According to MACE-MPA-0+D3(BJ) (machine-learned potential), a neutral missing tellurium atom (v_Te) (site 1 of 2) in Zn₆SSe₃Te₂ in P3m1, No. 156 (36-atom host supercell, chemical potentials taken from the elemental phases) has a formation energy of 2.74 eV.
According to rev-vdW-DF2, the neutral lithium interstitial (Liᵢ) in GeSb₂Se₂Te₂ in R3m, No. 160 (28-atom host supercell, chemical potentials taken from the elemental phases) has a formation energy of -0.96 eV.
At the PET-OMat-S (machine-learned potential) level, a neutral W vacancy in TaNbW2S8 in Imm2 (24-atom cell, from the pure elements) (remark: doubtful: it includes the strain energy of another functional's geometry) shows a formation energy of 6.19 eV.
At the PET-OMat-S (machine-learned potential) level, a neutral As-on-Se antisite in Zr2As3Se in P4mm (24-atom cell, from the pure elements) shows a formation energy of 0.64 eV.